{"compound": "C4H14F5N2Sc", "space_group": "Ibam", "method": "r²SCAN+rVV10", "largest phonon frequency in the Brillouin zone [cm-1]": 3492, "maximum ωLO(Γ) [cm-1]": 3492, "phonon band center [cm-1]": 1178, "Debye temperature from the mean phonon frequency [K]": 2260, "maximum phonon gap width Δω_max [cm-1]": 1305, "phonon zero-point energy EZP [meV per atom]": 219.1}
{"compound": "YSnF7", "space_group": "P21/c", "method": "DFT-r2SCAN", "largest phonon frequency in the Brillouin zone [cm-1]": 652, "phonon band center [cm-1]": 279, "Debye temperature from the mean phonon frequency [K]": 536, "maximum phonon gap width Δω_max [cm-1]": 65, "phonon zero-point energy EZP [meV per atom]": 51.9, "cv at 298 K [kJ/(kg K)]": 0.552}
{"compound": "Li2TaNbO6", "space_group": "R3", "method": "DFT-r2SCAN", "largest phonon frequency in the Brillouin zone [cm-1]": 902, "phonon band center [cm-1]": 374, "Debye temperature from the mean phonon frequency [K]": 718, "maximum phonon gap width Δω_max [cm-1]": 162, "phonon zero-point energy EZP [meV per atom]": 69.6, "cv at 298 K [kJ/(kg K)]": 0.490}
{"compound": "rhombohedral gadolinium oxyfluoride (GdOF)", "space_group": "R-3m", "method": "DFT-r2SCAN", "largest phonon frequency in the Brillouin zone [cm-1]": 557, "maximum ωLO(Γ) [cm-1]": 545, "phonon band center [cm-1]": 276, "Debye temperature from the mean phonon frequency [K]": 530, "maximum phonon gap width Δω_max [cm-1]": 0, "phonon zero-point energy EZP [meV per atom]": 51.4}
{"compound": "urusovite CuAlO(AsO4)", "method": "DFT-r2SCAN", "largest phonon frequency in the Brillouin zone [cm-1]": 1010, "maximum ωLO(Γ) [cm-1]": 1006, "phonon band center [cm-1]": 432, "Debye temperature from the mean phonon frequency [K]": 829, "maximum phonon gap width Δω_max [cm-1]": 51, "phonon zero-point energy EZP [meV per atom]": 80.3}
{"compound": "epsilon-FeSi", "space_group": "P213", "method": "DFT-r2SCAN", "largest phonon frequency in the Brillouin zone [cm-1]": 463, "phonon band center [cm-1]": 287, "Debye temperature from the mean phonon frequency [K]": 551, "maximum phonon gap width Δω_max [cm-1]": 29, "phonon zero-point energy EZP [meV per atom]": 53.4, "cv at 298 K [kJ/(kg K)]": 0.502, "experimental value": "Debye temperature 515 K (calorimetric)"}
{"compound": "rhombohedral ScAlCr2O6", "space_group": "R3", "method": "r²SCAN+U", "largest phonon frequency in the Brillouin zone [cm-1]": 731, "maximum ωLO(Γ) [cm-1]": 730, "phonon band center [cm-1]": 426, "Debye temperature from the mean phonon frequency [K]": 817, "maximum phonon gap width Δω_max [cm-1]": 0, "phonon zero-point energy EZP [meV per atom]": 79.2}
{"compound": "MnSe2O5", "space_group": "Pbcn", "method": "r²SCAN+U", "largest phonon frequency in the Brillouin zone [cm-1]": 895, "phonon band center [cm-1]": 340, "Debye temperature from the mean phonon frequency [K]": 653, "maximum phonon gap width Δω_max [cm-1]": 132, "phonon zero-point energy EZP [meV per atom]": 63.3, "cv at 298 K [kJ/(kg K)]": 0.529}
{"compound": "monoclinic Zn2(BO3)(OH)", "space_group": "P21", "method": "DFT-r2SCAN", "largest phonon frequency in the Brillouin zone [cm-1]": 3554, "maximum ωLO(Γ) [cm-1]": 3554, "phonon band center [cm-1]": 617, "Debye temperature from the mean phonon frequency [K]": 1183, "maximum phonon gap width Δω_max [cm-1]": 2115, "phonon zero-point energy EZP [meV per atom]": 114.7}
{"compound": "hexagonal Gd3CuSiS7", "space_group": "P63", "method": "DFT-r2SCAN", "largest phonon frequency in the Brillouin zone [cm-1]": 569, "maximum ωLO(Γ) [cm-1]": 567, "phonon band center [cm-1]": 218, "Debye temperature from the mean phonon frequency [K]": 419, "maximum phonon gap width Δω_max [cm-1]": 96, "phonon zero-point energy EZP [meV per atom]": 40.6}
{"compound": "cubic RbEu3F10", "space_group": "Fm-3m", "method": "DFT-r2SCAN", "largest phonon frequency in the Brillouin zone [cm-1]": 513, "maximum ωLO(Γ) [cm-1]": 513, "phonon band center [cm-1]": 223, "Debye temperature from the mean phonon frequency [K]": 427, "maximum phonon gap width Δω_max [cm-1]": 61, "phonon zero-point energy EZP [meV per atom]": 41.4}
{"compound": "monoclinic Cu2HgSiTe3S", "space_group": "Cm", "method": "r²SCAN+rVV10", "largest phonon frequency in the Brillouin zone [cm-1]": 467, "maximum ωLO(Γ) [cm-1]": 467, "phonon band center [cm-1]": 154, "Debye temperature from the mean phonon frequency [K]": 296, "maximum phonon gap width Δω_max [cm-1]": 96, "phonon zero-point energy EZP [meV per atom]": 28.7}
{"compound": "rhombohedral Sr2MnPdO6", "space_group": "R-3", "method": "r²SCAN+U", "remark": "may be too low, without LO-TO splitting", "largest phonon frequency in the Brillouin zone [cm-1]": 679}
{"compound": "Cu2MgO3", "space_group": "Pmmn", "method": "DFT-r2SCAN", "largest phonon frequency in the Brillouin zone [cm-1]": 615, "maximum ωLO(Γ) [cm-1]": 615, "phonon band center [cm-1]": 333, "Debye temperature from the mean phonon frequency [K]": 639, "maximum phonon gap width Δω_max [cm-1]": 0, "phonon zero-point energy EZP [meV per atom]": 61.9}
{"compound": "monoclinic NiPtSi2", "space_group": "P21/m", "method": "DFT-r2SCAN", "largest phonon frequency in the Brillouin zone [cm-1]": 431, "phonon band center [cm-1]": 230, "Debye temperature from the mean phonon frequency [K]": 441, "maximum phonon gap width Δω_max [cm-1]": 0, "phonon zero-point energy EZP [meV per atom]": 42.7, "cv at 298 K [kJ/(kg K)]": 0.286}
{"compound": "tetragonal SrAu2S4", "space_group": "I41/a", "method": "DFT-r2SCAN", "largest phonon frequency in the Brillouin zone [cm-1]": 369, "phonon band center [cm-1]": 198, "Debye temperature from the mean phonon frequency [K]": 381, "maximum phonon gap width Δω_max [cm-1]": 55, "phonon zero-point energy EZP [meV per atom]": 36.9, "cv at 298 K [kJ/(kg K)]": 0.260}